{"formula": "solid Y(C9H15O2)3(phen) (C9H15O2 has SMILES CC(C)C(=O)C=C([O-])C(C)C)", "case": "P21/c molecular solid, 4 f.u. in each primitive cell, hypothetical packing borrowed from the analogous dysprosium compound", "xc": "rev-vdW-DF2", "average Y-O bond distance [Å]": 2.313, "average Y-N bond distance [Å]": 2.559, "intermolecular d_min(C···H) [Å]": 2.62, "smallest intermolecular H–H separation [Å]": 2.13, "intermolecular d_min(O···H) [Å]": 2.43}